Simulation summary

orthorhombic KHgC2N2I [Cmcm] by r²SCAN+rVV10 -> electron mass (along c) 0.44 m_e, electron mass (along a) 0.69 m_e, electron mass (along b) 40 m_e
monoclinic Y3NS3 [P2_1/c] by r2SCAN meta-GGA -> electron mass (at 4° from the normal to the ab plane) 0.65 m_e, electron mass (along b) 1.6 m_e, electron mass (at 4° from a) 4.8 m_e
tetragonal ReFrF8 [P4/nmm] by r2SCAN meta-GGA -> electron mass (along c) 5.4 m_e
triclinic SnFeMn2O6 [P1] by r²SCAN+U -> electron mass (at 20° from c) 1.7 m_e, electron mass (at 4° from [1−11]) 6.9 m_e, electron mass (at 25° from the normal to the ac plane) 15 m_e
K3LuSi3O9 [Pmn21] by r2SCAN meta-GGA -> electron mass (along a) 0.61 m_e, electron mass (along c) 0.62 m_e, electron mass (along b) 0.64 m_e
tetragonal SrAl2Cm2O7 [I4/mmm] by r2SCAN meta-GGA -> electron mass (in the ab plane) 1.3 m_e, electron mass (along c) 2.9 m_e
monoclinic Ta2SnZn2O8 [C2/c] by r2SCAN meta-GGA -> electron mass (at 5° from a) 4.4 m_e, electron mass (along b) 4.5 m_e, electron mass (at 5° from the normal to the ab plane) 7.3 m_e
GeSbF5 [P1] by r²SCAN+rVV10 -> electron mass (at 16° from [110]) 1.1 m_e, electron mass (at 12° from [1−11]) 1.9 m_e, electron mass (at 17° from [011]) 14 m_e
triclinic MnHgO3 [P-1] by r²SCAN+U -> electron mass (at 16° from the normal to the ab plane) 0.65 m_e, electron mass (at 16° from a) 0.80 m_e, electron mass (at 16° from the normal to the ac plane) 2.6 m_e
C6H8Cl2CuN2 [C2/m] by r²SCAN+rVV10 -> electron mass (along b) 10 m_e
Rb2CdThS4 [P2/m] by r²SCAN+rVV10 -> electron mass (along b) 0.56 m_e, electron mass (along [101]) 0.61 m_e, electron mass (at 8° from [10−1]) 4.1 m_e
hexagonal BiK3 [P6_3cm] by r²SCAN+rVV10 -> electron mass (in the ab plane) 0.13 m_e, electron mass (along c) 0.10 m_e